Computed values

Task: estimate the HSE06 result for Lu8Na7PtS16 (P1).
Answer: largest atomic magnetic moment 0.49 Bohr magnetons, magnetic polarization J 0.00 T and energetic preference for ferromagnetism over the lowest-lying alternative ordering -3 meV per magnetic atom